First-principles data

- MnTaSe₃ in P2₁/m, #11: HSE06 magnetic moment 0.00 μB/atom
- NbWMn₄ in P3̄m1, #164, biaxially strained by +1% in the (0001) plane: vdW-DF3-opt1 (remark: doubtful: the average over energy may be far from the value at the Fermi level itself, and can even change the other way) D(E) averaged from about 0.4 eV below to about 0.4 eV above EF 1.410 states/eV per atom
- Zr₄HfCrN₆ in C2/m, #12: PBEsol longitudinal sound speed in the polycrystalline material 6.199 km s⁻¹, transverse elastic wave velocity in the polycrystal 3.519 km s⁻¹, elastic-constant Debye temperature TD 501.6 K
- MgIn2SiSn2 in Ibam: PET-OMat-S (machine-learned potential) (remark: doubtful: it relaxed to a cell whose proportions differ from the given one's by over 8%) volume 26.3 Å³ per atom
- YAgTe₂ in C2/m, #12: PBEsol incompressibility 38 GPa
- Zr₂Ru₆C in Fm3̄m, #225: mBEEF E_f -0.35 eV/atom
- Ru₂Pt₇ in P3̄1m, #162: LDA E_f 0.01 eV/atom
- β-acetonitrile (ethanenitrile), under 6 GPa pressure: GLLB-SC CBM effective mass 1.02 mₑ